Computed values

CH$_3$OH* → CH$_3$O* + H* on Ru(0001) with 1.3 hfac ligands per nm² preadsorbed, 1.59 nm² cell, hfac: hexafluoroacetylacetonate
functional: r²SCAN+rVV10//rev-vdW-DF2
remark: the same calculation in rev-vdW-DF2 missed its lab check on clean surfaces' barriers; the barrier may be too high, as the path starts above the reactants' lowest state; the clean surface's cell may differ in width
ΔΔE_TS (covered − clean, each vs. gas phase): 0.05 eV

reaction Ru(dmbd)(CO)3* → Ru(CH3C(CH2)C(CH2)CH2)(CO)3* + H* on Al-terminated RuAl(100) precovered with 22.3 Ru per nm², 1.61 nm² cell, dmbd: 2,3-dimethylbutadiene
functional: RPBE//rev-vdW-DF2
remark: the search may have missed a lower arrangement of the layer; it binds differently on the clean surface
ΔΔE_TS (covered − clean, each vs. gas phase): -3.66 eV

Si$_2$H$_6$* dissociation to 2 SiH$_3$* on the Si-terminated (112) surface of tetragonal WSi$_2$ with 12.9 O adatoms per nm², supercell area of 1.24 nm²
functional: RPBE//rev-vdW-DF2
remark: the surface itself rearranges; may include a further rebuilding of the surface; only an estimate, as no saddle converged; it binds differently on the clean surface
ΔΔE_TS (covered − clean, each vs. gas phase): 2.30 eV

Cl loss from adsorbed SiH$_3$Cl to give SiH$_3$* and Cl* on the Co/Si termination of CoSi(100) after preadsorption of 3.4 CO/nm², supercell area of 1.17 nm²
functional: r²SCAN+rVV10//rev-vdW-DF2
remark: the same calculation in rev-vdW-DF2 missed its lab check on clean surfaces' barriers; the barrier may be too high, as the path starts above the reactants' lowest state; the slab's lower magnetic state isn't used; the clean surface's value is doubtful
ΔΔE_TS (covered − clean, each vs. gas phase): -0.08 eV

SiH$_2$N(CH$_3$)$_2$–H bond-breaking step SiH$_3$N(CH$_3$)$_2$* → SiH$_2$N(CH$_3$)$_2$* + H* on Ni-terminated δ-Ni$_2$Si(100) (b < a < c) with 13.4 Si nm⁻² preadsorbed, supercell area of 1.05 nm²
functional: r²SCAN+rVV10//rev-vdW-DF2
remark: the same calculation in rev-vdW-DF2 missed its lab check on clean surfaces' barriers; the surface itself rearranges; it binds differently on the clean surface
ΔΔE_TS (covered − clean, each vs. gas phase): 1.67 eV

MoBr$_4$* → MoBr$_3$* + Br* on Mo(110) already carrying 10.7 × 10¹⁴ CO/cm², supercell area of 1.12 nm²
functional: rev-vdW-DF2
remark: this method missed its lab check on clean surfaces' barriers; the clean surface's value is doubtful; it binds differently on the clean surface
ΔΔE_TS (covered − clean, each vs. gas phase): 4.84 eV

splitting of surface-bound SiH$_2$Cl$_2$ into adsorbed SiHCl$_2$ and one hydrogen adatom on the silicon-terminated (111) face of CoSi$_2$ precovered with 5.4 cobalt atoms per square nanometer, supercell area of 1.12 nm²
functional: optB88-vdW//rev-vdW-DF2
remark: the same calculation in rev-vdW-DF2 missed its lab check on clean surfaces' barriers; it binds differently on the clean surface; the clean surface's value is doubtful; the top lies below the separated reactants or products
ΔΔE_TS (covered − clean, each vs. gas phase): -2.24 eV

elementary step Rh(CH$_2$CHCH$_2$)(CO)$_2$* → Rh(CH$_2$CHCH)(CO)$_2$* + H* on O-covered Rh(211) with 7.5 preadsorbed O atoms per nm², supercell area of 1.07 nm²
functional: RPBE//rev-vdW-DF2
remark: the layer rearranges into a higher form than its reference, and a lower one may exist; it binds differently on the clean surface
ΔΔE_TS (covered − clean, each vs. gas phase): 2.31 eV

reaction Ni(CH2CHCH2)(Cp)* → Ni(Cp)* + CH2CHCH2* on Ni/Si-terminated NiSi(111) precovered with 3.5 CH3 per nm², supercell area of 1.16 nm²
functional: rev-vdW-DF2
remark: this method missed its lab check on clean surfaces' barriers; the layer rearranges into a higher form than its reference, and a lower one may exist; DFT didn't follow the whole path; it binds differently on the clean surface
ΔΔE_TS (covered − clean, each vs. gas phase): 0.74 eV

cleavage of AlCl3* into AlCl2* + Cl* on an Al3Ta(110) slab terminated by Al and pre-covered by 8.6 CH3O per nm², 1.4 nm² cell
functional: rev-vdW-DF2
remark: this method missed its lab check on clean surfaces' barriers; the saddle has no imaginary mode on a rigid slab; the surface itself rearranges; counts from the reactant's rearranged layer; the top may be too high, as its layer is in a higher form than the reactant's; it binds differently on the clean surface
ΔΔE_TS (covered − clean, each vs. gas phase): 2.77 eV

reaction Sc(acac)3* → Sc(CH3C(O)CHC(CH2)O)(acac)2* + H* on Al/Sc-terminated Al3Sc(111) precovered with 10.3 Sc per nm², 2.03 nm² cell, acac: acetylacetonate
functional: rev-vdW-DF2
remark: this method missed its lab check on clean surfaces' barriers; the surface itself rearranges; it binds differently on the clean surface
ΔΔE_TS (covered − clean, each vs. gas phase): -8.76 eV

reaction Ni(CH2CHCH2)* → Ni* + CH2CHCH2* on Si-terminated NiSi2(111) precovered with 15.6 Ni per nm², supercell area of 1.15 nm²
functional: RPBE//rev-vdW-DF2
remark: the saddle has no imaginary mode on a rigid slab; DFT didn't follow the whole path; the clean surface's value is doubtful; it binds differently on the clean surface
ΔΔE_TS (covered − clean, each vs. gas phase): 1.40 eV

CH$_3$CH$_2$OH* → CH$_2$CH$_2$OH* + H* on Ir(111) with 1.9 hfac ligands per nm² preadsorbed, 1.61 nm² cell, hfac: hexafluoroacetylacetonate
functional: rev-vdW-DF2
remark: this method missed its lab check on clean surfaces' barriers; the clean surface's cell may differ in width
ΔΔE_TS (covered − clean, each vs. gas phase): -0.25 eV

the reaction AlH3(N(CH3)3)* → AlH2(N(CH3)3)* + H* on Al/Ir-terminated IrAl(110) precovered with 9.8 F per nm², 1.02 nm² cell
functional: rev-vdW-DF2
remark: this method missed its lab check on clean surfaces' barriers; the layer has a lower arrangement that the search missed; the surface itself rearranges; counts from the reactant's rearranged layer; the top may be too high, as its layer is in a higher form than the reactant's; the search may have missed a lower arrangement of the layer; may include a further rebuilding of the surface; the clean surface's value is doubtful
ΔΔE_TS (covered − clean, each vs. gas phase): -1.02 eV

splitting of surface-bound MoF$_6$ into adsorbed MoF$_5$ and one fluorine adatom on the silicon-terminated (110) face of Mo$_3$Si precovered with 7.4 chlorine atoms per square nanometer, supercell area of 1.35 nm²
functional: rev-vdW-DF2
remark: this method missed its lab check on clean surfaces' barriers; the layer rearranges into a higher form than its reference, and a lower one may exist; it binds differently on the clean surface
ΔΔE_TS (covered − clean, each vs. gas phase): 0.77 eV

the reaction Ni(iPr-dad)2* → Ni(iPr-dad)* + iPr-dad* on Al/Ni-terminated NiAl(110) precovered with 7.3 CH3 per nm², 1.64 nm² cell, iPr-dad: 1,4-diisopropyl-1,4-diazabutadiene
functional: rev-vdW-DF2
remark: this method missed its lab check on clean surfaces' barriers; the clean surface's value is doubtful
ΔΔE_TS (covered − clean, each vs. gas phase): 1.82 eV

the reaction Cu(hfac)(cod)* → Cu(cyclo[CCH2CH2CHCHCH2CH2CH])(hfac)* + H* on Al-terminated θ-CuAl2(001) precovered with 21.9 Cu per nm², 1.83 nm² cell, cod: 1,5-cyclooctadiene, hfac: hexafluoroacetylacetonate
functional: RPBE//rev-vdW-DF2
remark: the surface itself rearranges; counts from the reactant's rearranged layer; the layer is metastable; the clean surface was searched harder than the layer; it binds differently on the clean surface
ΔΔE_TS (covered − clean, each vs. gas phase): 0.50 eV

reaction Pt(CH3)3(Cp)* → Pt(CH3)2(Cp)* + CH3* on Si-terminated PtSi(011) (axes b < a < c) precovered with 15.8 Si per nm², supercell area of 1.58 nm²
functional: rev-vdW-DF2
remark: this method missed its lab check on clean surfaces' barriers; the surface itself rearranges; the search may have missed a lower arrangement of the layer; it binds differently on the clean surface
ΔΔE_TS (covered − clean, each vs. gas phase): 0.63 eV

reaction Ti(N(CH3)2)3(Cp)* + H* → Ti(N(CH3)2)3* + CpH* on Si-terminated C54-TiSi2(111) precovered with 13.2 H per nm², supercell area of 1.82 nm²
functional: rev-vdW-DF2
remark: this method missed its lab check on clean surfaces' barriers; the layer has a lower arrangement that the search missed; the surface itself rearranges; the layer rearranges into a lower form than its reference; the search may have missed a lower arrangement of the layer; may include a further rebuilding of the surface; the clean surface's value is doubtful; the barrier may be too low, as DFT didn't follow the whole path; only an estimate, as no saddle converged; it binds differently on the clean surface; the clean surface's cell may differ in width
ΔΔE_TS (covered − clean, each vs. gas phase): -0.05 eV

decomposition of adsorbed TiF$_4$ to adsorbed TiF$_3$ and adsorbed F on aluminum-terminated Al$_3$Ti(110) with 17.1 preadsorbed aluminum atoms per square nanometer, supercell area of 1.4 nm²
functional: optB88-vdW//rev-vdW-DF2
remark: the same calculation in rev-vdW-DF2 missed its lab check on clean surfaces' barriers; a structure isn't fully relaxed; DFT didn't follow the whole path; it binds differently on the clean surface
ΔΔE_TS (covered − clean, each vs. gas phase): 0.95 eV

decomposition of adsorbed Si$_2$Cl$_6$ to adsorbed SiCl$_2$SiCl$_3$ and adsorbed Cl on silicon-terminated NbSi$_2$(10$\bar{1}$2) with 13.7 preadsorbed silicon atoms per square nanometer, supercell area of 1.53 nm²
functional: rev-vdW-DF2
remark: this method missed its lab check on clean surfaces' barriers; the layer has a lower arrangement that the search missed; it binds differently on the clean surface
ΔΔE_TS (covered − clean, each vs. gas phase): -0.15 eV

the reaction MoO2Br2* → MoOBr2* + O* on Si-terminated tetragonal MoSi2(112) precovered with 12.1 O per nm², 1.24 nm² cell
functional: optB88-vdW//rev-vdW-DF2
remark: the same calculation in rev-vdW-DF2 missed its lab check on clean surfaces' barriers; the layer has a lower arrangement that the search missed; the surface itself rearranges; may include a further rebuilding of the surface; only an estimate, as no saddle converged; it binds differently on the clean surface
ΔΔE_TS (covered − clean, each vs. gas phase): 1.65 eV

Si$_3$H$_8$* → SiH$_3$SiH$_2$SiH$_2$* + H* on Ru/Si-terminated RuSi(110) (CsCl-type) with 14.4 Si per nm² already adsorbed, supercell area of 0.97 nm²
functional: RPBE//rev-vdW-DF2
remark: the clean surface was searched harder than the layer; it binds differently on the clean surface
ΔΔE_TS (covered − clean, each vs. gas phase): 2.66 eV

splitting of surface-bound SiH$_3$N(CH$_3$)$_2$ into adsorbed SiH$_2$N(CH$_3$)$_2$ and one hydrogen adatom on the silicon-terminated (10$\bar{1}$2) face of TaSi$_2$ precovered with 15.7 fluorine atoms per square nanometer, supercell area of 1.53 nm²
functional: r²SCAN+rVV10//rev-vdW-DF2
remark: the same calculation in rev-vdW-DF2 missed its lab check on clean surfaces' barriers; the layer has a lower arrangement that the search missed; the barrier may be too high, as the path starts above the reactants' lowest state; the surface itself rearranges; counts from the reactant's rearranged layer; the top may be too high, as its layer is in a higher form than the reactant's; the search may have missed a lower arrangement of the layer; may include a further rebuilding of the surface; it binds differently on the clean surface
ΔΔE_TS (covered − clean, each vs. gas phase): 1.79 eV